Task: estimate the r²SCAN+rVV10 result for amorphous Ta83Al17 oxide (remark: a learned potential made the glass).
Answer: density (d) 6.959 g/cm^3, E 87.1 GPa, mean cation coordination number 5.40, bond length averaged over all bonds 1.931 angstrom and per-atom formation energy -3.04 eV/atom

Q: What does r2SCAN give for B₂₁Co₄₅Fe₂₉Ta₅ glass (remark: a learned potential made the glass)?
A: The density (d) is 8.677 g/cm^3, the mean coordination number (MCN) is 12.2, the bond length averaged over all bonds is 2.453 angstrom and the per-atom formation energy is -0.00916 eV/atom.

Q: What does r²SCAN+rVV10 give for amorphous Sn₀.₆₂In₀.₃₈O₁.₈₁ (remark: a learned potential made the glass)?
A: The density (d) is 6.744 g/cm^3, the E is 119 GPa, the mean cation coordination number is 5.86, the bond length averaged over all bonds is 2.104 angstrom and the per-atom formation energy is -1.77 eV/atom.

Task: estimate the r²SCAN+rVV10 result for amorphous Si₄₁Te₅₉ (remark: a learned potential made the glass).
Answer: density (d) 4.253 g/cm^3, E 21.9 GPa, mean coordination number (MCN) 2.83, bond length averaged over all bonds 2.514 angstrom and per-atom formation energy 0.0338 eV/atom

Task: estimate the r2SCAN result for amorphous Co62Fe15B13P10 (remark: a learned potential made the glass).
Answer: density (d) 7.920 g/cm^3, mean coordination number (MCN) 12.0, bond length averaged over all bonds 2.441 angstrom and per-atom formation energy -0.0531 eV/atom

Task: estimate the r²SCAN+rVV10 result for amorphous S₃₂Sb₄₀Te₂₈ (remark: a learned potential made the glass).
Answer: density (d) 4.996 g/cm^3, E 20.4 GPa, mean coordination number (MCN) 2.58, bond length averaged over all bonds 2.687 angstrom and per-atom formation energy -0.112 eV/atom

Q: What does r²SCAN+rVV10 give for amorphous Ge₃₅S₅₀Te₁₅ (remark: a learned potential made the glass)?
A: The density (d) is 3.521 g/cm^3, the E is 20.5 GPa, the mean coordination number (MCN) is 2.69, the bond length averaged over all bonds is 2.334 angstrom and the per-atom formation energy is -0.202 eV/atom.

Task: estimate the r²SCAN+rVV10 result for amorphous Si49Al17B17Mg17 oxide (remark: a learned potential made the glass).
Answer: density (d) 2.499 g/cm^3, E 75.9 GPa, mean cation coordination number 4.03, bond length averaged over all bonds 1.708 angstrom and per-atom formation energy -2.93 eV/atom